Calculated properties

compound & symmetry & case & theory & result \\
\hline
YLaP₂ & R3̄m & - & WC & DOS within ~0.2 eV of EF 0.120 states/eV per atom \\
FeMnNbSc & P4₂/mmc & - & AM05 & DOS within ~0.2 eV of EF 0.957 states/eV per atom; spin polarization P close to the Fermi level -38.39 %; highest spin magnetic moment among all atomic sites 0.396 μB \\
Sn₄CoPd₂ & C2/m & biaxially strained by +3% in the (001) plane, cell otherwise fixed & r²SCAN & DOS within ~0.2 eV of EF 0.493 states/eV per atom; E_strain 20.94 meV/atom; avg. in-plane stress (+ = tension) 4.802 GPa \\
PtCr₃ & Pm3̄m & - & PBEsol+SOC & DOS within ~0.2 eV of EF 1.209 states/eV per atom \\
SnZnCu₄ & C2/m & - & GGA-PBEsol & DOS within ~0.2 eV of EF 0.256 states/eV per atom \\
Te₃Se₄ & C2/m & at a pressure of 6 GPa & DFT-LDA & DOS within ~0.2 eV of EF 0.403 states/eV per atom \\
NbWCN & Pm & -1.5% biaxial strain in the (001) plane & r²SCAN & DOS within ~0.2 eV of EF 0.276 states/eV per atom; E_strain 6.299 meV/atom; avg. in-plane stress (+ = tension) -5.248 GPa \\
Al₄Ru₅Ti & P4/mmm & at a pressure of 5 GPa & M06-SX & DOS within ~0.2 eV of EF 0.335 states/eV per atom \\
In₂Se (indium(I) selenide) & C2/m & -1.2% biaxial strain parallel to (100) & r²SCAN & DOS within ~0.2 eV of EF 0.170 states/eV per atom \\
Sn₆CuPd & R3̄ & - & HSE & DOS within ~0.2 eV of EF 0.354 states/eV per atom \\
CoPdNi2Si4 & Pm & +1.5% biaxial strain in the (001) plane & LAK & DOS within ~0.2 eV of EF 0.247 states/eV per atom \\
CaZn & Pm-3m & - & GGA-PBEsol & DOS within ~0.2 eV of EF 0.662 states/eV per atom; mean Fermi speed 6.169 10⁵ m/s; VRH shear modulus G 24.31 GPa; VRH Young's modulus 60.04 GPa; second-order elastic constant C11 58.54 GPa; second-order elastic constant C12 27.40 GPa \\
LuTe & P-6m2 & - & OFR2 & DOS within ~0.2 eV of EF 1.006 states/eV per atom; mean Fermi speed 3.701 10⁵ m/s \\
ZnFe₂RuC & P4/mmm & - & r²SCAN & DOS within ~0.2 eV of EF 0.649 states/eV per atom; spin polarization P close to the Fermi level -43.14 %; highest spin magnetic moment among all atomic sites 2.376 μB \\
InFeLa₃ & Pm3̄m & - & r²SCAN-L & DOS within ~0.2 eV of EF 0.872 states/eV per atom \\
NiCu6 & C2/m & +0.75% uniaxial strain along [010] & HSE12 & DOS within ~0.2 eV of EF 0.240 states/eV per atom; E_strain 0.130 meV/atom; uniaxial stress (tension positive) 0.609 GPa \\